Relaxed structures from a DFT study of interstitial H near the interface of pseudomorphic Al0.25Ga0.75As on GaAs(001)

They can include metastable forms and reference structures, such as a clean host or a free molecule. Learned potentials proposed many of the starting structures, and made any amorphous part.

A periodic cell (Al12As96Ga84H, net moment 1 μB), relaxed in HSE06:
193
Lattice="11.3359 0 0 0 11.3359 0 0 0 34.0223" pbc="T T T"
As 1.404 1.424 0.706
As 7.07 1.425 0.709
As 4.245 4.264 0.708
As 9.912 4.266 0.707
As 1.399 7.095 0.715
As 7.071 7.092 0.706
As 4.243 9.934 0.707
As 9.912 9.934 0.706
Ga 2.824 0.01 2.124
Ga 8.492 0.01 2.124
Ga 5.658 2.844 2.126
Ga 11.327 2.844 2.123
Ga 2.825 5.678 2.125
Ga 8.492 5.678 2.124
Ga 5.658 8.512 2.123
Ga 11.324 8.515 2.129
As 4.244 1.423 3.54
As 9.913 1.424 3.539
As 1.411 4.258 3.539
As 7.079 4.258 3.54
As 4.245 7.091 3.539
As 9.911 7.092 3.541
As 1.41 9.927 3.541
As 7.078 9.925 3.539
Ga 5.662 0.005 4.954
Ga 11.33 0.007 4.955
Ga 2.829 2.84 4.955
Ga 8.497 2.84 4.954
Ga 5.663 5.674 4.954
Ga 11.331 5.674 4.954
Ga 2.829 8.508 4.954
Ga 8.496 8.508 4.955
As 1.415 1.419 6.369
As 7.083 1.419 6.369
As 4.249 4.253 6.369
As 9.917 4.253 6.369
As 1.415 7.087 6.37
As 7.083 7.087 6.369
As 4.249 9.921 6.369
As 9.917 9.921 6.37
Ga 2.833 0.001 7.785
Ga 8.501 0.001 7.784
Ga -0.001 2.835 7.783
Ga 5.667 2.835 7.785
Ga 2.833 5.669 7.784
Ga 8.501 5.67 7.785
Ga 5.667 8.503 7.783
Ga 11.335 8.503 7.785
As 4.253 1.415 9.2
As 9.921 1.415 9.199
As 1.419 4.247 9.198
As 7.087 4.25 9.2
As 4.255 7.083 9.198
As 9.921 7.083 9.2
As 1.419 9.917 9.2
As 7.087 9.916 9.199
Ga 2.836 2.831 10.615
Ga 8.506 2.831 10.614
Ga 0.004 5.662 10.612
Ga 5.671 5.666 10.615
Ga 2.84 8.499 10.613
Ga 8.505 8.499 10.615
Ga 0.003 11.334 10.615
Ga 5.671 11.332 10.614
As 1.422 1.411 12.032
As 7.092 1.41 12.027
As 4.257 4.246 12.029
As 9.926 4.244 12.03
As 1.428 7.074 12.024
As 7.091 7.08 12.032
As 4.258 9.912 12.03
As 9.925 9.913 12.03
Ga 0.006 2.827 13.449
Ga 5.676 2.827 13.44
Ga 2.842 5.66 13.448
Ga 8.51 5.661 13.445
Ga 0.012 8.489 13.433
Ga 5.675 8.496 13.449
Ga 2.841 11.328 13.445
Ga 8.508 11.331 13.445
As 4.263 1.409 14.856
As 9.925 1.407 14.864
As 1.427 4.241 14.865
As 7.095 4.239 14.857
As 4.261 7.075 14.864
As 9.938 7.075 14.852
As 1.428 9.899 14.852
As 7.096 9.912 14.864
Ga 2.847 2.82 16.276
Ga 8.508 2.826 16.28
Ga 0.01 5.658 16.278
Ga 5.682 5.655 16.273
Ga 2.844 8.492 16.281
Ga 8.529 8.495 16.265
Ga 0.007 11.309 16.262
Ga 5.677 11.331 16.277
As 1.433 1.376 17.668
As 7.094 1.406 17.7
As 4.267 4.238 17.69
As 9.931 4.239 17.694
As 1.425 7.075 17.698
As 7.124 7.067 17.669
As 4.266 9.91 17.692
As 9.93 9.911 17.7
Ga 0.011 2.782 19.07
Ga 5.678 2.824 19.117
Ga 2.849 5.654 19.105
Ga 8.519 5.66 19.116
Ga 0.01 8.492 19.118
Ga 5.72 8.493 19.068
Ga 2.842 11.319 19.115
Ga 8.511 11.328 19.121
As 4.258 1.402 20.534
As 9.93 1.41 20.536
As 1.429 4.184 20.474
As 7.099 4.244 20.535
As 4.318 7.076 20.472
As 9.926 7.085 20.549
As 1.42 9.91 20.548
As 7.093 9.908 20.535
Al 11.334 5.573 21.863
Al 5.679 5.662 21.943
Ga 2.932 8.507 21.874
Al 0.003 0.001 21.966
Ga 2.842 2.822 21.953
Ga 8.512 2.832 21.962
Ga 8.5 8.501 21.977
Al 5.672 11.326 21.951
As 1.727 6.767 23.062
As 1.408 1.423 23.379
As 7.072 1.421 23.368
As 4.298 4.214 23.363
As 9.923 4.266 23.38
As 7.069 7.085 23.379
As 4.248 9.926 23.38
As 9.859 9.99 23.386
H 0.736 7.773 24.019
Ga 2.821 0.014 24.801
Ga 8.461 0.041 24.81
Ga 5.684 2.82 24.797
Ga 11.328 2.842 24.802
Ga 2.914 5.592 24.81
Ga 8.492 5.685 24.802
Ga 5.661 8.511 24.803
Ga 11.127 8.724 25.016
As 4.238 1.431 26.224
As 9.902 1.44 26.229
As 1.402 4.27 26.22
As 7.073 4.266 26.223
As 4.233 7.103 26.223
As 7.064 9.936 26.231
As 9.842 7.102 26.292
As 1.412 10.004 26.298
Al 5.646 0.015 27.64
Ga 2.816 2.849 27.647
Al 5.652 5.685 27.636
Al 11.323 5.694 27.642
Al 11.314 0.059 27.682
Ga 8.488 2.858 27.65
Ga 2.812 8.515 27.657
Ga 8.44 8.522 27.695
As 7.066 1.428 29.056
As 1.397 1.457 29.089
As 4.241 4.27 29.055
As 9.911 4.277 29.061
As 1.396 7.096 29.067
As 7.034 7.092 29.09
As 4.237 9.938 29.064
As 9.901 9.944 29.067
Ga 2.817 0.018 30.483
Ga 8.483 0.02 30.486
Ga 5.654 2.849 30.476
Ga 11.319 2.87 30.499
Ga 2.822 5.681 30.481
Ga 8.485 5.685 30.482
Ga 5.634 8.52 30.501
Ga 11.316 8.522 30.483
As 4.239 1.432 31.899
As 9.904 1.436 31.903
As 1.406 4.276 31.912
As 7.071 4.263 31.899
As 4.227 7.097 31.912
As 9.904 7.1 31.901
As 1.402 9.934 31.901
As 7.068 9.936 31.904
Al 5.654 0.016 33.313
Al 11.321 0.015 33.31
Ga 2.823 2.847 33.319
Ga 8.486 2.848 33.321
Al 5.655 5.68 33.311
Al 11.322 5.689 33.317
Ga 2.813 8.516 33.325
Ga 8.488 8.517 33.319

A periodic cell (Al12As96Ga84H, charge -1), relaxed in HSE06:
193
Lattice="11.3359 0 0 0 11.3359 0 0 0 34.0223" pbc="T T T"
As 1.419 1.423 0.708
As 7.088 1.422 0.693
As 4.266 4.261 0.688
As 9.923 4.257 0.695
As 1.414 7.084 0.701
As 7.09 7.089 0.708
As 4.258 9.928 0.7
As 9.927 9.936 0.688
Ga 2.837 0.003 2.115
Ga 8.505 0.005 2.107
Ga 0.001 2.843 2.114
Ga 5.672 2.839 2.107
Ga 2.842 5.67 2.107
Ga 8.51 5.671 2.114
Ga 0.001 8.511 2.107
Ga 5.669 8.506 2.115
As 4.255 1.422 3.533
As 9.921 1.421 3.534
As 1.422 4.257 3.534
As 7.087 4.254 3.534
As 4.252 7.088 3.535
As 9.924 7.091 3.534
As 1.418 9.922 3.535
As 7.088 9.925 3.533
Ga 0 0.003 4.947
Ga 5.67 0.003 4.947
Ga 2.835 2.836 4.947
Ga 8.502 2.836 4.948
Ga 0.004 5.673 4.947
Ga 5.669 5.669 4.947
Ga 2.833 8.503 4.949
Ga 8.503 8.505 4.947
As 1.417 1.419 6.368
As 7.085 1.419 6.37
As 4.251 4.253 6.369
As 9.921 4.254 6.366
As 1.417 7.087 6.371
As 7.085 7.087 6.368
As 4.252 9.921 6.367
As 9.919 9.921 6.369
Ga 2.833 0 7.784
Ga 8.5 0 7.785
Ga 5.666 2.834 7.785
Ga 11.334 2.835 7.783
Ga 2.833 5.668 7.785
Ga 8.501 5.668 7.783
Ga 5.666 8.502 7.784
Ga 11.334 8.502 7.785
As 4.249 1.416 9.204
As 9.917 1.417 9.203
As 1.415 4.25 9.204
As 7.083 4.251 9.203
As 4.249 7.085 9.203
As 9.916 7.084 9.204
As 1.415 9.919 9.203
As 7.083 9.918 9.204
Ga 2.83 2.831 10.621
Ga 8.498 2.832 10.621
Ga 5.665 5.666 10.62
Ga 11.332 5.665 10.621
Ga 2.83 8.5 10.621
Ga 8.498 8.5 10.621
Ga 5.664 11.333 10.621
Ga 11.332 11.334 10.62
As 1.412 1.413 12.038
As 7.081 1.414 12.038
As 4.247 4.248 12.037
As 9.914 4.248 12.039
As 1.413 7.082 12.038
As 7.08 7.082 12.038
As 4.246 9.916 12.039
As 9.915 9.917 12.037
Ga 5.662 2.829 13.458
Ga 11.33 2.828 13.458
Ga 2.828 5.663 13.457
Ga 8.495 5.663 13.458
Ga 5.661 8.497 13.458
Ga 11.33 8.498 13.457
Ga 2.827 11.331 13.458
Ga 8.496 11.332 13.458
As 4.244 1.412 14.872
As 9.912 1.412 14.874
As 1.412 4.244 14.872
As 7.078 4.246 14.874
As 4.244 7.08 14.874
As 9.911 7.081 14.872
As 1.41 9.913 14.874
As 7.078 9.913 14.872
Ga 2.826 2.826 16.296
Ga 8.494 2.828 16.296
Ga 5.658 5.66 16.295
Ga 11.327 5.66 16.289
Ga 2.825 8.495 16.296
Ga 8.493 8.496 16.296
Ga 5.659 11.329 16.292
Ga 11.327 11.328 16.295
As 1.407 1.408 17.708
As 7.075 1.408 17.705
As 4.243 4.243 17.71
As 9.913 4.247 17.706
As 1.404 7.074 17.704
As 7.074 7.077 17.708
As 4.243 9.913 17.707
As 9.91 9.912 17.71
Ga 5.659 2.822 19.132
Ga 11.328 2.827 19.13
Ga 2.818 5.657 19.13
Ga 8.493 5.661 19.13
Ga 5.656 8.493 19.133
Ga 11.324 8.487 19.13
Ga 2.824 11.326 19.133
Ga 8.489 11.329 19.132
As 4.24 1.407 20.547
As 9.907 1.413 20.541
As 1.408 4.237 20.549
As 7.079 4.24 20.541
As 4.232 7.076 20.54
As 9.903 7.077 20.549
As 1.406 9.902 20.54
As 7.074 9.91 20.547
Al 5.646 5.65 21.949
Al 11.316 11.316 21.949
Ga 2.836 2.831 21.984
Ga 8.494 2.827 21.977
Al 11.323 5.656 21.962
Ga 2.811 8.481 21.978
Ga 8.497 8.506 21.984
Al 5.653 11.323 21.965
As 1.405 1.382 23.355
As 7.069 1.402 23.377
As 9.912 4.246 23.389
As 4.244 4.262 23.385
As 1.392 7.062 23.379
As 7.049 7.075 23.355
As 4.237 9.907 23.38
As 9.928 9.914 23.385
Ga 5.654 2.829 24.795
Ga 11.322 2.779 24.787
Ga 2.779 5.656 24.849
Ga 8.444 5.655 24.787
Ga 11.322 8.449 24.849
Ga 5.649 8.484 24.808
Ga 2.814 11.319 24.808
Ga 8.495 11.323 24.795
As 4.256 1.393 26.213
As 9.894 1.406 26.227
As 1.437 4.124 26.194
As 7.072 4.228 26.227
As 4.241 7.071 26.23
As 9.79 7.108 26.194
As 1.401 9.911 26.229
As 7.059 9.926 26.213
H 1.275 6.946 26.314
Al 0.309 5.979 27.309
Al 5.681 0.015 27.639
Ga 2.841 2.779 27.648
Al 5.664 5.662 27.629
Ga 8.445 8.511 27.648
Al 11.329 11.334 27.629
Ga 8.568 2.902 27.673
Ga 2.8 8.47 27.652
As 10.072 4.406 28.907
As 7.11 1.443 29.038
As 4.26 9.93 29.041
As 1.399 1.4 29.07
As 4.243 4.248 29.051
As 7.066 7.069 29.07
As 9.914 9.913 29.051
As 1.439 7.109 29.16
Ga 11.304 2.901 30.4
Ga 8.567 5.638 30.4
Ga 8.508 0.014 30.46
Ga 5.68 2.842 30.46
Ga 2.849 5.661 30.508
Ga 5.663 8.513 30.467
Ga 11.327 8.519 30.508
Ga 2.843 11.333 30.467
As 4.258 1.424 31.887
As 9.934 1.446 31.864
As 1.411 4.24 31.895
As 7.113 4.268 31.864
As 4.27 7.092 31.91
As 9.906 7.081 31.895
As 1.422 9.939 31.91
As 7.09 9.928 31.887
Al 0.003 0.031 33.291
Al 5.672 0.006 33.294
Ga 2.837 2.835 33.301
Ga 8.506 2.84 33.285
Al 0.003 5.673 33.293
Al 5.698 5.672 33.291
Ga 2.835 8.505 33.309
Ga 8.501 8.506 33.301

A periodic cell (Al12As96Ga84H, net moment 1 μB), relaxed in HSE06:
193
Lattice="11.3359 0 0 0 11.3359 0 0 0 34.0223" pbc="T T T"
As 1.419 1.424 0.708
As 7.089 1.422 0.694
As 4.266 4.261 0.689
As 9.924 4.258 0.697
As 1.415 7.085 0.703
As 7.09 7.089 0.708
As 4.259 9.928 0.701
As 9.927 9.936 0.689
Ga 2.837 0.003 2.121
Ga 8.506 0.006 2.114
Ga 0.002 2.843 2.121
Ga 5.672 2.839 2.114
Ga 2.842 5.67 2.113
Ga 8.51 5.671 2.121
Ga 0.001 8.512 2.113
Ga 5.67 8.507 2.121
As 4.255 1.422 3.534
As 9.921 1.421 3.535
As 1.423 4.258 3.535
As 7.088 4.255 3.535
As 4.253 7.088 3.536
As 9.924 7.092 3.535
As 1.419 9.923 3.536
As 7.089 9.925 3.534
Ga 0 0.003 4.952
Ga 5.67 0.004 4.951
Ga 2.836 2.837 4.952
Ga 8.503 2.836 4.952
Ga 0.004 5.673 4.951
Ga 5.669 5.67 4.952
Ga 2.834 8.504 4.953
Ga 8.503 8.505 4.951
As 1.418 1.419 6.368
As 7.086 1.419 6.37
As 4.252 4.253 6.37
As 9.921 4.254 6.367
As 1.418 7.088 6.372
As 7.086 7.087 6.368
As 4.252 9.921 6.368
As 9.919 9.921 6.37
Ga 2.833 0 7.786
Ga 8.501 0 7.787
Ga 5.667 2.834 7.787
Ga 11.335 2.835 7.785
Ga 2.833 5.668 7.787
Ga 8.501 5.668 7.785
Ga 5.667 8.502 7.786
Ga 11.334 8.503 7.787
As 4.249 1.416 9.203
As 9.917 1.417 9.202
As 1.415 4.25 9.203
As 7.084 4.251 9.202
As 4.249 7.085 9.203
As 9.917 7.085 9.203
As 1.416 9.919 9.203
As 7.083 9.918 9.203
Ga 2.83 2.831 10.621
Ga 8.498 2.832 10.62
Ga 5.665 5.666 10.62
Ga 11.332 5.666 10.621
Ga 2.83 8.5 10.621
Ga 8.498 8.5 10.621
Ga 5.664 11.333 10.621
Ga 11.332 11.334 10.62
As 1.413 1.414 12.036
As 7.081 1.414 12.036
As 4.247 4.248 12.036
As 9.915 4.248 12.037
As 1.413 7.082 12.037
As 7.08 7.082 12.036
As 4.246 9.916 12.037
As 9.915 9.917 12.036
Ga 5.662 2.829 13.455
Ga 11.33 2.828 13.455
Ga 2.828 5.663 13.455
Ga 8.495 5.663 13.455
Ga 5.661 8.496 13.456
Ga 11.329 8.498 13.455
Ga 2.827 11.331 13.456
Ga 8.496 11.332 13.455
As 4.244 1.412 14.869
As 9.912 1.412 14.871
As 1.411 4.244 14.869
As 7.078 4.246 14.871
As 4.244 7.079 14.871
As 9.911 7.081 14.869
As 1.41 9.913 14.871
As 7.078 9.913 14.869
Ga 2.826 2.826 16.292
Ga 8.494 2.828 16.293
Ga 5.658 5.66 16.291
Ga 11.326 5.66 16.285
Ga 2.825 8.494 16.293
Ga 8.492 8.495 16.292
Ga 5.659 11.328 16.288
Ga 11.326 11.328 16.291
As 1.407 1.408 17.704
As 7.074 1.408 17.701
As 4.242 4.243 17.706
As 9.913 4.246 17.703
As 1.404 7.073 17.7
As 7.074 7.077 17.704
As 4.243 9.913 17.703
As 9.909 9.912 17.706
Ga 5.659 2.822 19.128
Ga 11.327 2.825 19.127
Ga 2.817 5.657 19.125
Ga 8.492 5.661 19.127
Ga 5.656 8.493 19.128
Ga 11.323 8.487 19.126
Ga 2.823 11.326 19.128
Ga 8.488 11.329 19.128
As 4.24 1.407 20.542
As 9.906 1.412 20.538
As 1.407 4.236 20.544
As 7.078 4.24 20.538
As 4.232 7.076 20.534
As 9.902 7.077 20.545
As 1.406 9.902 20.534
As 7.073 9.909 20.542
Al 5.643 5.649 21.947
Al 11.315 11.313 21.947
Ga 2.835 2.83 21.98
Ga 8.494 2.827 21.974
Al 11.322 5.655 21.959
Ga 2.812 8.482 21.971
Ga 8.496 8.505 21.98
Al 5.653 11.323 21.963
As 1.405 1.381 23.349
As 7.047 7.075 23.349
As 7.069 1.403 23.373
As 9.911 4.245 23.386
As 4.241 4.261 23.383
As 1.393 7.063 23.371
As 4.237 9.906 23.375
As 9.927 9.91 23.383
Ga 5.652 2.828 24.797
Ga 11.321 2.776 24.786
Ga 8.442 5.655 24.786
Ga 5.648 8.483 24.808
Ga 2.813 11.318 24.808
Ga 8.495 11.321 24.797
Ga 2.773 5.66 24.855
Ga 11.326 8.443 24.855
As 4.255 1.391 26.21
As 9.894 1.405 26.223
As 1.438 4.119 26.191
As 7.071 4.228 26.223
As 4.24 7.072 26.227
As 9.785 7.108 26.191
As 1.402 9.91 26.227
As 7.057 9.925 26.21
H 1.27 6.941 26.304
Al 0.309 5.979 27.311
Al 5.682 0.016 27.644
Al 5.664 5.662 27.634
Al 11.328 11.333 27.634
Ga 2.841 2.779 27.654
Ga 8.569 2.903 27.677
Ga 2.805 8.475 27.661
Ga 8.445 8.511 27.654
As 10.074 4.407 28.901
As 7.112 1.446 29.037
As 4.242 4.247 29.05
As 4.262 9.932 29.043
As 9.914 9.912 29.049
As 1.4 1.4 29.069
As 7.066 7.07 29.069
As 1.44 7.11 29.156
Ga 11.304 2.903 30.408
Ga 8.569 5.637 30.408
Ga 8.509 0.014 30.468
Ga 5.68 2.842 30.468
Ga 2.849 5.662 30.514
Ga 5.664 8.512 30.477
Ga 11.328 8.519 30.514
Ga 2.843 11.333 30.477
As 4.259 1.425 31.888
As 9.934 1.448 31.863
As 1.411 4.241 31.895
As 7.114 4.268 31.863
As 4.269 7.092 31.91
As 9.907 7.081 31.895
As 1.422 9.938 31.91
As 7.091 9.928 31.888
Al 0.003 0.032 33.297
Al 5.673 0.007 33.301
Ga 2.837 2.836 33.31
Ga 8.507 2.841 33.294
Al 0.004 5.673 33.3
Al 5.698 5.672 33.297
Ga 2.835 8.505 33.317
Ga 8.502 8.507 33.31

A periodic cell (Al24As192Ga168H, charge +1), relaxed in HSE06:
385
Lattice="11.3359 11.3359 0 -11.3359 11.3359 0 0 0 34.0223" pbc="T T T"
As 1.412 1.417 0.699
As -1.418 4.254 0.698
As 4.25 4.255 0.699
As -4.256 7.085 0.699
As 1.413 7.086 0.699
As 7.081 7.087 0.699
As -7.088 9.923 0.7
As -1.418 9.923 0.699
As 4.251 9.923 0.698
As 9.917 9.924 0.699
As -4.256 12.755 0.701
As 1.414 12.755 0.699
As 7.081 12.753 0.699
As -1.418 15.592 0.7
As 4.251 15.59 0.699
As 1.411 18.424 0.704
Ga -0.002 2.836 2.12
Ga -2.836 5.669 2.119
Ga 2.832 5.67 2.12
Ga -5.671 8.504 2.12
Ga -0.002 8.504 2.12
Ga 5.666 8.504 2.12
Ga -8.505 11.338 2.12
Ga -2.837 11.339 2.12
Ga 2.832 11.338 2.119
Ga 8.5 11.338 2.12
Ga -5.671 14.173 2.121
Ga -0.002 14.173 2.12
Ga 5.666 14.172 2.12
Ga -2.837 17.007 2.12
Ga 2.832 17.006 2.12
Ga -0.004 19.842 2.122
As -1.418 1.418 3.535
As -4.253 4.253 3.534
As 1.415 4.253 3.534
As -7.086 7.086 3.535
As -1.418 7.085 3.534
As 4.25 7.086 3.534
As -9.922 9.922 3.536
As -4.253 9.921 3.534
As 1.415 9.921 3.534
As 7.083 9.921 3.535
As -7.087 12.754 3.535
As -1.418 12.754 3.534
As 4.25 12.753 3.534
As -4.254 15.59 3.535
As 1.415 15.589 3.534
As -1.419 18.422 3.536
Ga -2.835 8.503 4.949
Ga 2.833 14.171 4.95
Ga -0.002 0.002 4.953
Ga -2.835 2.835 4.951
Ga 2.832 2.836 4.951
Ga -5.669 5.669 4.951
Ga -0.001 5.669 4.952
Ga 5.666 5.67 4.952
Ga -8.504 8.503 4.95
Ga 2.833 8.503 4.95
Ga 8.5 8.504 4.952
Ga -5.67 11.337 4.951
Ga -0.001 11.337 4.951
Ga 5.667 11.337 4.952
Ga -2.836 14.171 4.95
Ga -0.001 17.006 4.952
As 1.417 1.418 6.367
As -1.417 4.251 6.367
As 4.25 4.252 6.367
As -4.251 7.086 6.366
As 1.417 7.086 6.367
As 7.084 7.086 6.367
As -7.086 9.919 6.366
As -1.418 9.919 6.366
As 4.25 9.919 6.367
As 9.918 9.92 6.367
As -4.251 12.754 6.366
As 1.417 12.753 6.366
As 7.085 12.754 6.367
As -1.418 15.587 6.366
As 4.251 15.587 6.366
As 1.417 18.422 6.367
Ga 0 2.835 7.783
Ga -2.834 5.668 7.782
Ga 2.833 5.668 7.783
Ga -5.668 8.502 7.781
Ga 0 8.502 7.782
Ga 5.667 8.502 7.783
Ga -8.502 11.336 7.783
Ga -2.834 11.336 7.782
Ga 2.833 11.336 7.782
Ga 8.501 11.336 7.783
Ga -5.668 14.17 7.783
Ga 0 14.17 7.782
Ga 5.668 14.17 7.782
Ga -2.834 17.004 7.783
Ga 2.834 17.004 7.782
Ga 0 19.838 7.783
As -1.416 1.417 9.199
As -4.25 4.251 9.199
As 1.418 4.251 9.2
As -7.083 7.084 9.197
As -1.416 7.084 9.199
As 4.251 7.084 9.2
As -9.918 9.919 9.199
As -4.25 9.918 9.198
As 1.417 9.918 9.199
As 7.085 9.918 9.199
As -7.084 12.752 9.199
As -1.416 12.752 9.198
As 4.251 12.752 9.199
As -4.251 15.586 9.199
As 1.418 15.586 9.197
As -1.417 18.42 9.199
Ga 0.001 -0.001 10.614
Ga -2.833 2.834 10.614
Ga 2.835 2.833 10.615
Ga -5.667 5.667 10.614
Ga 0 5.667 10.615
Ga 5.669 5.667 10.615
Ga -8.5 8.501 10.612
Ga -2.833 8.501 10.614
Ga 2.835 8.502 10.615
Ga 8.503 8.501 10.614
Ga -5.667 11.335 10.614
Ga 0.001 11.335 10.614
Ga 5.668 11.335 10.614
Ga -2.833 14.169 10.614
Ga 2.835 14.169 10.614
Ga 0.001 17.002 10.612
As -1.416 4.25 12.032
As -4.25 7.084 12.032
As 1.418 7.083 12.032
As -7.083 9.917 12.031
As -1.415 9.917 12.032
As 4.253 9.918 12.032
As -9.917 12.751 12.032
As -4.248 12.75 12.031
As 1.418 12.752 12.032
As 7.086 12.752 12.031
As -7.083 15.585 12.032
As -1.414 15.585 12.031
As 4.252 15.586 12.031
As -4.249 18.419 12.032
As 1.421 18.418 12.028
As -1.415 21.253 12.031
Ga 0.001 2.832 13.446
Ga -2.833 5.666 13.446
Ga 2.836 5.666 13.446
Ga -5.666 8.5 13.447
Ga 0.002 8.5 13.446
Ga 5.671 8.501 13.446
Ga -8.5 11.333 13.445
Ga -2.832 11.334 13.447
Ga 2.836 11.335 13.446
Ga 8.503 11.335 13.445
Ga -5.665 14.167 13.445
Ga 0.002 14.168 13.446
Ga 5.669 14.169 13.445
Ga -2.831 17.002 13.445
Ga 2.836 17.002 13.445
Ga 0.005 19.834 13.441
As -1.416 1.415 14.865
As -4.25 4.249 14.865
As 1.42 4.248 14.865
As -7.084 7.083 14.864
As -1.415 7.083 14.865
As 4.254 7.083 14.864
As -4.248 9.916 14.865
As 1.42 9.917 14.865
As 7.088 9.918 14.864
As -7.08 12.748 14.863
As -1.414 12.75 14.865
As 4.253 12.753 14.864
As -4.245 15.582 14.863
As 1.42 15.585 14.864
As -1.41 18.417 14.86
As 1.42 21.248 14.861
Ga 0 5.663 16.276
Ga -2.833 8.498 16.279
Ga 2.839 8.502 16.277
Ga -5.665 11.332 16.28
Ga 0.004 11.334 16.277
Ga 5.671 11.337 16.276
Ga -8.498 14.163 16.274
Ga -2.83 14.167 16.281
Ga 2.837 14.17 16.279
Ga 8.502 14.167 16.278
Ga -5.661 17 16.273
Ga 0.004 17.002 16.279
Ga 5.668 17 16.278
Ga -2.822 19.838 16.271
Ga 2.835 19.834 16.279
Ga 0.001 22.662 16.271
As -1.415 4.248 17.698
As -4.252 7.082 17.698
As 1.42 7.08 17.694
As -7.081 9.915 17.698
As -1.414 9.917 17.698
As 4.256 9.919 17.697
As -9.914 12.737 17.686
As -4.247 12.747 17.7
As 1.418 12.752 17.698
As 7.086 12.751 17.7
As -7.074 15.578 17.69
As -1.411 15.583 17.699
As 4.252 15.587 17.701
As -4.233 18.414 17.683
As 1.417 18.419 17.699
As -1.414 21.254 17.699
Ga -0.002 2.808 19.091
Ga -2.841 5.661 19.109
Ga 2.843 5.66 19.094
Ga -5.669 8.496 19.114
Ga 0.004 8.497 19.104
Ga 5.7 8.506 19.085
Ga -8.501 11.327 19.112
Ga -2.829 11.331 19.114
Ga 2.841 11.342 19.108
Ga 8.504 11.335 19.114
Ga -5.662 14.164 19.114
Ga 0.005 14.168 19.115
Ga 5.669 14.169 19.112
Ga -2.825 17.002 19.112
Ga 2.833 17.004 19.113
Ga 0.001 19.837 19.115
As -1.414 1.414 20.538
As 1.434 4.215 20.502
As -1.419 7.087 20.532
As 4.299 7.066 20.494
As -9.92 9.919 20.538
As -4.251 9.917 20.537
As 1.415 9.921 20.532
As 7.087 9.92 20.537
As -7.077 12.741 20.531
As -1.41 12.745 20.539
As 4.253 12.752 20.539
As -4.241 15.582 20.532
As 1.414 15.591 20.538
As 7.081 15.587 20.539
As -1.413 18.419 20.538
As 4.249 18.42 20.538
Al -0.041 5.585 21.872
Ga 2.927 8.541 21.865
Al 5.674 11.341 21.949
Ga 2.839 14.179 21.948
Ga 8.496 14.164 21.95
Al -5.645 16.999 21.949
Al 5.657 16.998 21.948
Ga -2.861 8.477 21.951
Al -5.671 11.327 21.954
Al 0.022 11.353 21.955
Ga -8.497 14.147 21.951
Ga -2.824 14.171 21.954
Al 0.001 17.006 21.954
Ga -2.829 19.839 21.952
Ga 2.83 19.836 21.955
Al -0.001 22.668 21.952
As 1.644 6.864 23.149
As -1.471 9.971 23.348
As -1.42 4.247 23.379
As -4.277 7.084 23.375
As -7.089 9.922 23.373
As 4.26 9.925 23.378
As 9.922 9.921 23.372
As -9.922 12.746 23.372
As -4.263 12.761 23.362
As 1.411 12.772 23.374
As 7.083 12.75 23.375
As -7.05 15.557 23.356
As -1.416 15.594 23.374
As 4.25 15.591 23.376
As -4.248 18.419 23.371
As 1.412 18.42 23.373
H 0.77 7.771 24.017
Ga 0 2.823 24.792
Ga 2.916 5.588 24.84
Ga -2.865 5.663 24.773
Ga -5.686 8.508 24.802
Ga 5.681 8.502 24.793
Ga -8.505 11.334 24.798
Ga 8.504 11.334 24.791
Ga -2.877 11.379 24.813
Ga 2.836 11.364 24.771
Ga -5.657 14.159 24.807
Ga -0.007 14.184 24.802
Ga 5.665 14.17 24.791
Ga -2.833 17.007 24.798
Ga 2.829 17.008 24.794
Ga -0.001 19.839 24.795
Ga -0.326 8.822 25.123
As 1.407 4.248 26.218
As 4.259 7.093 26.22
As -4.269 9.927 26.223
As 7.085 9.923 26.215
As -7.09 12.753 26.218
As -1.422 12.764 26.224
As 4.25 12.753 26.217
As 9.919 12.75 26.215
As -4.255 15.595 26.218
As 1.413 15.595 26.219
As 7.079 15.588 26.218
As -1.416 18.421 26.216
As 4.245 18.421 26.219
As 1.412 21.257 26.216
As -1.48 7.056 26.273
As 1.442 9.981 26.275
Al -0.002 0 27.634
Ga 2.832 2.831 27.645
Al 5.67 5.67 27.643
Ga 8.503 8.503 27.635
Al -5.681 11.344 27.645
Al 5.668 11.336 27.631
Ga -2.842 14.182 27.647
Ga 2.831 14.178 27.634
Ga 8.501 14.168 27.632
Al -0.003 17.009 27.637
Al 5.659 17.006 27.633
Ga 2.827 19.841 27.638
Al 0.015 5.668 27.656
Ga -2.888 8.519 27.687
Ga 2.835 8.483 27.664
Al -0.014 11.385 27.682
As -1.419 4.255 29.048
As 9.919 9.924 29.049
As 7.079 12.753 29.047
As 1.409 1.415 29.052
As 4.25 4.256 29.051
As -4.281 7.078 29.075
As 1.409 7.086 29.07
As 7.082 7.088 29.052
As -7.092 9.924 29.054
As -1.424 9.93 29.061
As 4.252 9.926 29.05
As -4.259 12.757 29.053
As 1.419 12.778 29.074
As -1.418 15.598 29.055
As 4.25 15.592 29.05
As 1.411 18.422 29.051
Ga -0.003 2.835 30.474
Ga -2.836 5.668 30.478
Ga 2.837 5.664 30.484
Ga -5.687 8.511 30.489
Ga -0.01 8.511 30.486
Ga 5.668 8.504 30.475
Ga -8.508 11.339 30.477
Ga -2.845 11.348 30.484
Ga 2.832 11.339 30.479
Ga 8.499 11.338 30.47
Ga -5.672 14.174 30.478
Ga -0.008 14.189 30.489
Ga 5.666 14.172 30.471
Ga -2.838 17.01 30.477
Ga 2.829 17.008 30.472
Ga -0.004 19.841 30.473
As -1.42 1.417 31.888
As 1.41 4.254 31.892
As -1.421 7.085 31.894
As 4.252 7.088 31.892
As -4.26 9.925 31.895
As 1.412 9.927 31.894
As 7.08 9.925 31.889
As -7.088 12.754 31.891
As -1.419 12.758 31.895
As 4.253 12.754 31.891
As -4.257 15.594 31.891
As 1.414 15.6 31.898
As 7.079 15.589 31.89
As -1.418 18.424 31.892
As 4.242 18.42 31.898
As 1.41 21.26 31.891
Al -0.004 0.003 33.308
Ga -2.837 2.835 33.308
Ga 2.831 2.836 33.31
Al -5.671 5.67 33.309
Al -0.003 5.67 33.31
Al 5.666 5.671 33.31
Ga -2.84 8.506 33.312
Ga 2.832 8.504 33.31
Ga 8.499 8.506 33.308
Al -5.674 11.341 33.312
Al -0.004 11.342 33.311
Al 5.667 11.339 33.309
Ga -2.84 14.176 33.312
Ga 2.832 14.173 33.309
Al -0.004 17.012 33.313
Ga 2.826 19.842 33.312
